First-principles data

Within r²SCAN on HSE06 geometries, Al on Zr's site next to C on O's site in monoclinic ZrO2 (P21/c) (charge +2, spin 1/2, on the O site with 3 Zr at a mean 2.09 Å, about C1 symmetry, nucleus: Zr with 7 O at 2.03 to 2.36 Å, 3.41 Å from the atom with the most spin) (remark: the isotropic part lacks core polarization; in a test radical the isotropic part was over 25% off the all-electron value) is found to have a ⁹¹Zr anisotropic hyperfine coupling constant b (A∥ = a + 2b) of -1.02 MHz.

Co at the Hf position (Co_Hf) in ordered Hf0.5Zr0.5O2 (Pc, no. 7) (polar orthorhombic phase, Hf and Zr in alternate (001) planes, charge -3, spin 1, about C1 symmetry, nucleus: Zr with 7 O at 1.97 to 2.29 Å, 3.15 Å from the atom with the most spin) was studied in r²SCAN on HSE06 geometries (remark: hardly checked against measurements for such a metal; the isotropic part lacks core polarization; in a test radical the isotropic part was over 25% off the all-electron value), where its ⁹¹Zr anisotropic hyperfine coupling constant b (A∥ = a + 2b) equals 0.73 MHz.

A defect pair of C at the Si position and Zr at the Si position (C_Si–Zr_Si) in alpha-quartz O2Si (charge -1, spin 1/2, about C1 symmetry, nucleus: Zr with 5 O at 1.94 to 2.13 Å, part of the defect, 3.04 Å from the atom with the most spin) was studied in r²SCAN on HSE06 geometries (remark: a lower, rearranged state exists; the isotropic part lacks core polarization; in a test radical the isotropic part was over 25% off the all-electron value), where its ⁹¹Zr anisotropic hyperfine coupling constant b (A∥ = a + 2b) equals -2.86 MHz.